Calculated properties

Q: What does GGA-PBE give for an ultrathin sheet of VW₂S₅Se?
A: The net magnetization is 0.06 Bohr magnetons per atom.

Q: What does GGA-PBE give for CsCl-type CoSi?
A: The a-axis length is 2.786 Å, the ρ_calc is 6.684 g/cm^3 and the avg. NN distance r_NN is 2.413 Å.
In the lab, CoSi (cubic, P213) shows a density of 6.65 g/cm³.

Task: estimate the MACE-MPA-0 (machine-learned potential) result for trigonal ScVCl₆ (P3̄1m, trigonal) (remark: doubtful: it includes the strain energy of another functional's geometry).
Answer: ΔH_f -1.77 eV/atom

Task: estimate the PET-MAD-S 1.6 (machine-learned potential) result for In2GaAlSb4 (P3m1) (-2.4% biaxial strain in the (0001) plane).
Answer: ΔE vs. the undeformed cell 11.88 meV per atom and avg. in-plane stress (+ = tension) -2.526 GPa

Q: What does GGA-PBE give for tetragonal TlInBi₂ (P4/mmm, tetragonal)?
A: The cell volume per atom is 31.3 Å3/atom.

Task: estimate the LDA result for rhombohedral Na₂TaNbO₆ (R3̄, rhombohedral) (remark: doubtful).
Answer: average electron effective mass 0.46 m_0

Q: What does RPBE give for orthorhombic YGa₃N₄ (Pmmm, orthorhombic) (remark: doubtful)?
A: The density of states N(E) averaged over approximately E_F ± 0.2 eV is 0.056 states/eV per atom.

Task: estimate the GGA-PBEsol result for LiZnAuSn (F-43m).
Answer: lowest zone-centre optic mode frequency (negative when imaginary) 94.49 1/cm